gas-phase dissociative electron attachment e⁻ + SnH3(NHMe) → SnH3 + NHMe⁻; CCSD(T)//ωB97X-D3(BJ) (remark: not checked against measurements); thermochemical onset at 0 K 2.42 eV
gaseous Ni(OMe), name: methoxonickel; binary-encounter-Bethe (BEB) theory on Hartree-Fock orbitals with an ωB97M-V threshold (remark: not checked against measurements; Hartree-Fock's electronic state may differ from DFT's); maximum total ionisation cross section by electron impact 7.64 Å²; position of the maximum in the electron ionisation cross-section 82 eV
a-Si$_{3}$N$_{4}$ slab terminated by NH$_{2}$ (4.3 nm⁻²) and NH (4.3 nm⁻²), tricarbonyl(trimethylenemethane)ruthenium adsorbed on a full inhibitor layer of dichlorodimethylsilane (bound by SiMe2Cl2 + H* → SiC2H6Cl* + HCl; 2.6 per nm²), less one molecule per cell,, 1.16 nm² cell; transition-state theory on r2SCAN+rVV10 (remark: not checked against measurements; one patch of a glass that a learned potential made; the slab has a lower form; with estimated vibrations); Arrhenius activation energy of molecular desorption at 250 °C 0.48 eV; log10 of the prefactor of molecular desorption in s⁻¹ at 250 °C 17.6; log10 of the molecular desorption rate constant in s⁻¹ at 150 °C 11.8; log10 of the molecular desorption rate constant in s⁻¹ at 250 °C 12.9
clean m-ZrO$_{2}$(-111), O atom (in HO2; bonded to O, and to 2 Zr of the surface) of reacted H2O2 (split into HO2 (on Zr) and H (on O)), coverage 0.75 per nm²; r2SCAN on r2SCAN+rVV10 geometries (remark: other products may be lower); Bader charge on O in the ground state -0.65 e
fluorite ceria, As dopant on an O site; hybrid DFT (HSE06) (remark: this charge state isn't settled); shortest As–O separation, defect charge +7 1.85 angstrom; arsenic displacement from the lattice site in the +7 charge state 0.00 angstrom; shortest As–O separation, defect charge +5 1.76 angstrom; arsenic displacement from the lattice site in the +5 charge state 0.35 angstrom; shortest As–O separation, defect charge +3 1.80 angstrom; arsenic displacement from the lattice site in the +3 charge state 0.41 angstrom
amorphous In-Ga-Zn oxide (In:Ga:Zn = 1:2:1), O atom (bonded to 2 In and 1 Ga; 3.22 Å from the defect) at an O vacancy (charge 0; the missing O was bonded to 1 In, 2 Ga and 1 Zn; nearest metals Ga at 1.6 Å, In at 1.7 Å, Ga at 2.5 Å, Zn at 2.6 Å and In at 3.8 Å); DFT (r2SCAN) (remark: such values missed their lab check; a learned potential made the glass); C_Q (e²qQ/h) of ¹⁷O 4.30 MHz; quadrupole asymmetry parameter η 0.57
otherwise H-saturated Ge(110) surface, band of the antisymmetric deformation of GeH3 bonded to Ge (2 modes per cell) at the reacting site after the step GeH4(g) → GeH3* + H* (at two bonded surface atoms (bare Ge and bare Ge)), 1.4 nm² cell; DFT-PBEsol (remark: not checked against measurements; the product may have lower forms); IR intensity per cell from the dynamic dipole normal to the surface 3.4 km/mol
beta-silicon carbide, complex formed by an O dopant on a C site and a Si vacancy defect, 3C polytype, charge +1, spin 3/2, about C3v symmetry, nucleus: Si with 4 C at 1.84 to 1.89 Å, 1.84 Å from the atom with the most spin, mean of 6 alike; hybrid DFT (HSE06) (remark: a state with opposed spins is lower; not HSE06's ground state; the isotropic part lacks core polarization); ²⁹Si isotropic hf coupling (A$_{xx}$ + A$_{yy}$ + A$_{zz}$)/3 11.0 MHz; b(²⁹Si) (A∥ = a + 2b) 0.21 MHz
a-InGaZnO$_{4}$ (low density, 5.24 g/cc), O atom (bonded to 1 In, 1 Ga and 1 Zn at 1.78 to 2.31 Å), defect-free, quenched sample 4; HSE06 on r2SCAN geometries (remark: such values missed their lab check; a learned potential made the glass); C_Q (e²qQ/h) of ¹⁷O 5.33 MHz
indium arsenide, interstitial F, with the pure elements as reservoirs; r2SCAN+rVV10 with HSE06 band edges (remark: a lower state may be missing; not checked against measurements); E$_{form}$ (E$_{F}$ at midgap) -2.51 eV; defect charge state q (E$_{F}$ at midgap) -1 e
gaseous Ru(MeCp)H, name: hydrido(methylcyclopentadienyl)ruthenium; PBE0-D3(BJ)//ωB97X-D3(BJ) (remark: not checked against measurements); ionization energy without geometry relaxation 7.16 eV; adiabatic ionization potential 6.87 eV; vertical EA 0.37 eV
monoclinic HfO$_{2}$(-111) hydroxylated to 2.3 bridged and 2.3 terminal OH groups/nm², F atom (in C2F3O2; bonded to C; one of 3 alike) of reacted CF3COOH (split into C2F3O2 (on Hf) and H (on O)), coverage 0.76 per nm²; r2SCAN ΔSCF on r2SCAN+rVV10 geometries (remark: its lab check passed, but had no case like this; other products may be lower); F 1s core-level binding energy (CLBE, from the surface's pre-adsorption vacuum level, aligned to one measured peak) 693.55 eV
clean SrO-terminated (001) surface of tetragonal SrTiO$_{3}$, etch step *OH + *OH → *O + H2O(g) (H2O forming from OH and a neighbouring OH; once the site has reacted with 2 HBr), 1.21 nm² cell; rev-vdW-DF2//r2SCAN+rVV10 (remark: not checked against measurements; the product is barely a minimum); ΔE$_{des}$ of the gaseous product 1.02 eV
niobium (Im-3m), O$_{\mathrm{i}}$ diffusion; RPBE on rescaled r2SCAN geometries (remark: the same calculation in r2SCAN missed its lab check on diffusivities); E$_{m}$ (3D diffusion, without ZPE) 0.96 eV; ZPE-corrected 3D migration barrier (ZPE from r2SCAN) 0.94 eV
an extra Na atom in amorphous SiOCN with 11% H, Fermi level at mid-gap; DFT (r2SCAN) (remark: not checked against measurements; the glass is a bond-switching model); most stable charge state 1 e
the aqueous cleavage of the Si-O bond of Si(OH)3-OSiH3 (a cluster model of SiO2) by acid hydrolysis with H3O⁺, 3 further explicit waters, etchant at 1 mol/L, an alternative to the lowest path found, associative path; DLPNO-CCSD(T)/CBS//B3LYP-D4 plus ωB97M-V/SMD solvation (remark: this method missed its lab check; probably too high, as the hydronium must stay beside the bond); Gibbs free energy barrier at 25 °C (largest rise from the reactants or any preceding minimum) 97.4 kJ/mol